DFT results

Formula  Space group  experiment  Functional  Result
Sr<sub>2</sub>ScTaO<sub>6</sub>  #87  -  r2SCAN  density 6.31 g/cm³; energy above competing phases -75 meV/atom; cohesive energy 6.76 eV/atom
ZnBeS<sub>2</sub>  #26  -  PBE  volume 17.2 Å³ per atom
K<sub>2</sub>BeS<sub>2</sub>  #14  -  HSE06  calculated band gap 3.88 eV
KPt<sub>2</sub>S<sub>3</sub>  #166  KPt2S3 (phase not stated): density 6.44 g/cm³ (288 K)  r2SCAN+rVV10  density 6.46 g/cm³; energy above competing phases -33 meV/atom; cohesive energy 4.51 eV/atom